Calculated properties

Formula; Space group; Case; Theory; Remark; Result
first transition state in the aqueous oxidation of the Si-Ge bond of SiHF2-GeH3 (a cluster model of SiGe) by H2O2; -; "3 further explicit waters, etchant at 1 mol/L, multistep oxidation; at this point: Si-O forms and H transfer"; ωB97M-V/SMD//B3LYP-D4; -; "Si-Ge Wiberg bond order (bond to the leaving group) 0.90; IAO net charge q(Si) of the central atom 1.33 e; IAO charge q(Ge) of the leaving atom 0.14 e; Wiberg bond index of the forming Si–O bond 0.36"
GaN(0001), with OH on three in four of the top Ga atoms and H2O on the rest, after replacing 1.0 OH per nm² by Br; -; 1.05 nm² cell; RPBE//r2SCAN+rVV10; "the polar slab has an unscreened field; the starting surface has a lower form"; shift of the vacuum level from the unmodified surface, relative to the potential deep in the slab 0.11 eV
AlOF in amorphous form; -; reaction Al* + 3 F* + 3 HBr(g) → Al vacancy + AlBr3(g) + 3 HF(g) at a top Al atom (originally bonded to 4 F and 2 O), in a rebuilt form of the surface, 1.39 nm² cell; HSE06-D3(BJ)//r2SCAN+rVV10; "r2SCAN+rVV10 missed its lab check on which materials etch; one site of one small amorphous model"; overall reaction energy, normalised to the number of atoms removed 5.66 eV
Si-N bond breaking by H3PO4 (aqueous, SiO_xN_y cluster model Si(OSiH3)2(OH)-NHSiH3); -; 3 further explicit waters, etchant at 1 mol/L, associative path; ωB97M-V/SMD//B3LYP-D4; this method missed its lab check; "electronic energy of the reactant complex relative to the isolated reactants -41.1 kJ/mol; relative electronic energy of TS1 (Si–O bond forming, separated reactants = 0) -35.7 kJ/mol; adduct-intermediate electronic energy measured from the reactants at infinite separation -71.3 kJ/mol; ΔE(TS2, Si–N cleavage) relative to separated reactants -58.0 kJ/mol; electronic energy of the product complex relative to the isolated reactants -110.9 kJ/mol"
a free-standing (101) film of 12 cation layers cut from polar orthorhombic (Pca21) ZrO2; -; polar axis c, with 1 × (OH⁻ added on the positive face and H⁺ added on the negative face) per 37 Å² cell; r2SCAN+rVV10; "the same calculation in HSE06 missed its lab check; sensitive to the arrangement of H; the k-mesh can miss a band edge"; "ionisation potential from the bulk valence band maximum at the positively polarised face 6.23 eV; bulk-based ionization potential (IP) of the negative polar face 6.02 eV"
bare Mo(110); -; "reaction C6H9* + H2 → hexyne + H* at a full inhibitor layer of 3-hexyne (bound by hexyne → C6H9* + ½ H2; 3.3 per nm²), 1.54 nm² cell"; RPBE//r2SCAN+rVV10; "r2SCAN+rVV10 missed its lab check on layers' densities and losses; a lower path may exist; the reference surface relaxed to a lower form; the saddle covers only part of the step; the saddle may be that of another motion; the top comes before the co-reactant splits"; "activation energy Ea referenced to the adsorbed state 0.50 eV; transition-state energy referenced to the reactants at infinite separation 0.71 eV"
a 2-atom Co cluster on monolayer WS2; -; lowest form found, unreacted with the surface; r2SCAN+rVV10; "this method missed its lab check; rests on an intact structure that is metastable against reacting with the surface; the reference is hcp Co, though this method puts fcc lower"; E_form per atom (vs. bulk metal) 2.54 eV
(2×1)-reconstructed Si(100) carrying one H on every dimer atom; -; etch step Cl2(g) → Cl (on a further Si) + Cl (on the site's own Si and its neighbour Si), with the surface's Si-Si parted (the first reaction of Cl2 near the Si-H end group's bond of (*Si)2(*SiH)SiH), 1.18 nm² cell; r2SCAN+rVV10; -; "change in zero-point energy from the adsorbed state to the transition state -0.01 eV; difference in zero-point vibrational energy between the transition state and the separated reactants 0.00 eV; change in zero-point energy on adsorption, before reaction 0.01 eV; zero-point vibrational energy correction to the reaction energy, separated reactants to product 0.04 eV"
InP (F-43m) with Si on 6.25% of the P sites (1.2×10²¹ cm⁻³); -; periodic array of neutral dopants, at the undoped r2SCAN+rVV10 lattice, no spin-orbit coupling; LAK on r2SCAN geometries; not checked against measurements; VBM position above EF in the charged, jellium-compensated undoped cell with the same hole count 0.256 eV
polar Pca2₁ phase of HfO2 with 9.38 cat.% Sc and 9.38 cat.% P; -; stress-free, one quasi-random Hf26Sc3P3O64 cell, single domain, axis 1 the long one and 3 along the polarization as counted from fluorite; r2SCAN+rVV10; "not checked against measurements; functionals disagree widely"; "piezoelectric coefficient d33 0.0 pm/V; effective piezoelectric coefficient d33,f of a clamped film along c -3.07 pm/V"
single Ge_Al defect 2.3 Å beneath the Al-terminated (001) surface of θ-CuAl2; -; -; BEEF-vdW on rescaled rev-vdW-DF2 geometries; the same calculation in rev-vdW-DF2 missed its lab check on pure metals; reaction energy ΔE for host + Ge(s) → Ge-substituted host + Al(s) 0.56 eV
alpha-Al2O3; R-3c; C on Al's site next to C on Al's site, charge -2, atom: O with 3 Al at 1.74 to 1.82 Å, 2.0 Å from the defect; r2SCAN ΔSCF; such values missed their lab check; "EB(O 1s) − EB(O 1s, perfect crystal) -2.07 eV; initial-state O 1s binding-energy shift with respect to the pristine crystal -2.26 eV; core-hole screening component of the oxygen 1s XPS chemical shift vs. the defect-free crystal 0.19 eV"
TaO2 + OH dissociation channel of the isolated TaO2(OH) molecule; -; -; PBE0-D3(BJ)//ωB97X-D3(BJ); not checked against measurements; ΔE_diss(0 K) 4.80 eV
Ir; Fm-3m; free-standing (111) nanofilm (thickness 1.78 nm), 8 atomic layers, with 7.8 N atoms/nm² adsorbed in an ordered layer on the top face, 300 K, current along [10-1], by projection on atomic spheres; DFT (r2SCAN); the adsorbed layer is unstable against desorbing as molecules; "fraction of the ballistic conductance carried by layer 6 from the top 11.2 %; fraction of the ballistic conductance carried by layer 7 from the top 13.8 %; fraction of the ballistic conductance carried by layer 8 from the top 16.1 %"
SiH3Cl/(2×2)-O/Ru(0001) with a quarter monolayer of hcp-site O; -; coverage 0.99 per nm², intact; r2SCAN+rVV10; "not checked against measurements; at best metastable, as a reacted form is lower in r2SCAN+rVV10"; adsorbate binding energy Eb (more negative = stronger binding) -0.82 eV
W(110) at a terrace loading of 8.0 F/nm²; -; etch step *WOF + *F → WOF2(g) (the W is an adatom, and takes F from the terrace), 1.13 nm² cell; r2SCAN+rVV10; "other bonds change too; the saddle may be that of another motion"; "W-F separation at the saddle point (bond formed in the reaction) 2.14 Å; W-F distance at the transition state, a bond that the reaction breaks, shorter of two 2.19 Å; r‡(W-F), longer of two cleaved bonds 3.76 Å; lower bound on the imaginary frequency of the first-order saddle point 69 cm-1"